Computed values

crystal; symmetry; theory; result
CsRbW4O12; F-43m; LDA; "mass per unit volume 7.028 g/cm^3; mean nearest-neighbor separation 2.064 Å; lattice constant a 10.27 Å; average distance from Cs to its 6 nearest neighbors 3.232 Å; average distance from Rb to its 6 nearest neighbors 3.222 Å"
monoclinic W2PN3; Cm, no. 8; PBEsol; "mass per unit volume 11.21 g/cm^3; mean nearest-neighbor separation 1.724 Å; lattice constant a 9.759 Å; b 2.999 Å; cell parameter along the c axis 5.234 Å; lattice parameter β (conventional cell) 121.5 °"